DFT results

r²SCAN+rVV10 run on MnTe₂S₆ (C2/m), (10-1) surface plane, terminated by half a plane of S over half a plane of Te, half a plane of S, half a plane of Mn, half a plane of S, half a plane of Te, half a plane of S and S, from the bulk band edges finished: E_vac − E_CBM = 5.11 eV
r²SCAN+rVV10 run on InSb₂S₄Cl (C2/m), (20-1) surface plane, terminated by Cl (out of Sb₂Cl) over In, from the bulk band edges finished: E_vac − E_CBM = 4.82 eV
hybrid DFT (HSE06) run on Bi₂Co₂NbSc (Pmn2₁), (100) surface plane, terminated by Bi2Co2NbSc over Bi2Co2NbSc, from the bulk band edges finished: E_vac − E_CBM = 3.18 eV
hybrid DFT (HSE06) run on manganese fluorotitanate (MnTiF₆) (Fm-3m), (110) surface plane, terminated by 2 F over MnTiF₂, from the bulk band edges finished: E_vac − E_CBM = 4.45 eV
r²SCAN+rVV10 run on C8H4ClN2OTl (P21/c), (012) surface, ending in H over TlH2 and C, from the bulk band edges finished: E_vac − E_CBM = 2.58 eV
DFT (r2SCAN) run on BaSi6ON8 (Imm2), (110) surface, ending in half a plane of Ba over N, from the bulk band edges finished: E_vac − E_CBM = 0.15 eV
hybrid DFT (HSE06) run on WPO₄F (C2/c), (11-1) surface plane, terminated by O over P, from the bulk band edges finished: E_vac − E_CBM = 7.14 eV
r²SCAN+U run on Magnéli phase trivanadium pentoxide (P2/c), (001) surface plane, terminated by 2 O over 2 O and 2 V, from the bulk band edges finished: E_vac − E_CBM = 5.00 eV
DFT (r2SCAN) run on RuSr₄O₆ (R-3c), (10-11) surface plane, terminated by O over 2 Sr, from the bulk band edges finished: E_vac − E_CBM = 1.34 eV
r²SCAN+rVV10 run on KB₅O₇(OH)₂·H₂O (P2₁/c), (001) surface plane, terminated by H over O (out of B₂O), O₂H (out of O₃H), half a plane of O, O (out of O₃H), B, B (out of BO), 2 B and O, from the bulk band edges finished: E_vac − E_CBM = 1.52 eV
r²SCAN+rVV10 run on SmK₃As₂S₈ (C2/c), (010) surface plane, terminated by K₂S₂ (out of K₃S₂) over 2 As, from the bulk band edges (remark: 4f levels left out) finished: E_vac − E_CBM = 2.77 eV
hybrid DFT (HSE06) run on Pr4N2Te3 (Pnma), (101) surface, ending in 2 Te over Te, from the bulk band edges (remark: 4f levels left out) finished: E_vac − E_CBM = 3.13 eV
DFT (r2SCAN) run on Ni₃SnP₄O₁₆ (Pm), (001) surface plane, terminated by O over P, O, 2 O and Ni, from the bulk band edges (remark: The electron affinity lies outside the usual range, so it may be wrong) finished: E_vac − E_CBM = 9.22 eV
hybrid DFT (HSE06) run on Ba2LaTaO6 (C2/m), (11-1) surface, ending in O over 2 Ba, from the bulk band edges finished: E_vac − E_CBM = -0.40 eV
hybrid DFT (HSE06) run on SrLaO₄ (Cm), (110) surface plane, terminated by O over O and La, from the bulk band edges finished: E_vac − E_CBM = 5.54 eV
r²SCAN+rVV10 run on Ba₃Se₄I₂ (C2/c), (110) surface plane, terminated by BaI over Se, from the bulk band edges finished: E_vac − E_CBM = 2.43 eV
DFT (r2SCAN) run on ordered Sr₀.₇₅Ca₀.₂₅CuO₂ (Pmmm), (001) surface plane, terminated by CuO over SrO, CuO and CaO, from the bulk band edges finished: E_vac − E_CBM = 5.89 eV
DFT (r2SCAN) run on chalcopyrite magnesium silicon diphosphide, (101) surface plane, terminated by half a plane of P over Mg, from the bulk band edges finished: E_vac − E_CBM = 3.46 eV
r²SCAN+U run on CoLa₂Ba₂Te₂O₁₂ (R-3), (01-12) surface plane, terminated by LaO over O, from the bulk band edges finished: E_vac − E_CBM = 1.84 eV
r²SCAN+rVV10 run on ordered CuInTe₁.₅S₀.₅ (C2), (20-1) surface plane, terminated by Cu over S, from the bulk band edges finished: E_vac − E_CBM = 4.65 eV
DFT (r2SCAN) run on Cu₂Ba₂O₃ (C2/m), (111) surface plane, terminated by O over Cu, from the bulk band edges finished: E_vac − E_CBM = 1.59 eV
r²SCAN+rVV10 run on ordered Ba₀.₅Sr₀.₅As (P-62m), (11-20) surface plane, terminated by Sr over 2 Sr, from the bulk band edges finished: E_vac − E_CBM = 1.65 eV
r²SCAN+U run on Co₃AsO₈ (C2/m), (20-1) surface plane, terminated by half a plane of Co over 4 O, from the bulk band edges finished: E_vac − E_CBM = 4.25 eV
DFT (r2SCAN) run on Fe₂Sr₂OSe₂F₂ (I4/mmm), (103) surface plane, terminated by half a plane of FeO over Se, from the bulk band edges finished: E_vac − E_CBM = 3.46 eV
hybrid DFT (HSE06) run on K(NH3)2NH2 (C2221), (100) surface, ending in 2 H over 2 H, N, 2 H, 2 N, 2 H and 2 K, from the bulk band edges finished: E_vac − E_CBM = 1.08 eV
r²SCAN+U run on W₂BaO₆ (C2/m), (021) surface plane, terminated by 2 O over W, from the bulk band edges finished: E_vac − E_CBM = 3.04 eV
hybrid DFT (HSE06) run on Rb3BAs2 (C2/c), (11-1) surface, ending in Rb over As, from the bulk band edges finished: E_vac − E_CBM = 1.08 eV
r²SCAN+rVV10 run on ordered Sb₂Se₁.₅S₁.₅ (Pmc2₁), (001) surface plane, terminated by S over Sb, from the bulk band edges finished: E_vac − E_CBM = 4.46 eV
DFT (r2SCAN) run on Ba₃B₆O₁₁F₂ (P2₁), (100) surface plane, terminated by O over 2 Ba, from the bulk band edges finished: E_vac − E_CBM = -0.85 eV
hybrid DFT (HSE06) run on Y₄GeO₈ (Pnma), (100) surface plane, terminated by 2 O over Y and Ge, from the bulk band edges finished: E_vac − E_CBM = 1.63 eV
DFT (r2SCAN) run on GaZnON (Pca2₁), (110) surface plane, terminated by GaN over ZnO, from the bulk band edges finished: E_vac − E_CBM = 4.40 eV
hybrid DFT (HSE06) run on strontium thioaluminate (SrAl₂S₄) (Cccm), (010) surface plane, terminated by half a plane of Sr over S, from the bulk band edges finished: E_vac − E_CBM = 0.12 eV